formula  symmetry  system  functional  remark  result
RhAl  Pm-3m  W_Al center  r2SCAN meta-GGA  not checked against measurements  formation energy relative to that of W's most stable site (extreme Rh-rich limit, where a native defect costs no energy) 0.00 eV; formation energy relative to that of W's most stable site (extreme Al-rich limit, where a native defect costs no energy) 2.33 eV; formation energy relative to that of W's most stable site (chemical potentials midway between their two extremes) 0.70 eV
TiSi2  Cmcm  W on Si's site, the 4c Si site whose nearest neighbor is Si at 2.51 Å  RPBE  not checked against measurements  formation energy relative to that of W's most stable site (extreme Ti-rich limit, where a native defect costs no energy) 0.34 eV; formation energy relative to that of W's most stable site (extreme Si-rich limit, where a native defect costs no energy) 3.36 eV; formation energy relative to that of W's most stable site (chemical potentials midway between their two extremes) 1.72 eV
RuAl  Pm-3m  W on Al's site  RPBE  not checked against measurements  formation energy relative to that of W's most stable site (extreme Ru-rich limit, where a native defect costs no energy) 0.00 eV; formation energy relative to that of W's most stable site (extreme Al-rich limit, where a native defect costs no energy) 0.00 eV; formation energy relative to that of W's most stable site (chemical potentials midway between their two extremes) 0.00 eV
NbSi2  P6222  W_Nb center  DFT (PBEsol)  not checked against measurements  formation energy relative to that of W's most stable site (extreme Nb-rich limit, where a native defect costs no energy) 0.21 eV; formation energy relative to that of W's most stable site (extreme Si-rich limit, where a native defect costs no energy) 0.00 eV; formation energy relative to that of W's most stable site (chemical potentials midway between their two extremes) 0.00 eV
CoSi  P213  W_Co center  RPBE  not checked against measurements  formation energy relative to that of W's most stable site (extreme Co-rich limit, where a native defect costs no energy) 1.96 eV; formation energy relative to that of W's most stable site (extreme Si-rich limit, where a native defect costs no energy) 0.00 eV; formation energy relative to that of W's most stable site (chemical potentials midway between their two extremes) 0.23 eV
CuAl2  I4/mcm  W_Cu center  DFT (PBEsol)  not checked against measurements  formation energy relative to that of W's most stable site (extreme Cu-rich limit, where a native defect costs no energy) 0.94 eV; formation energy relative to that of W's most stable site (extreme Al-rich limit, where a native defect costs no energy) 0.00 eV; formation energy relative to that of W's most stable site (chemical potentials midway between their two extremes) 0.27 eV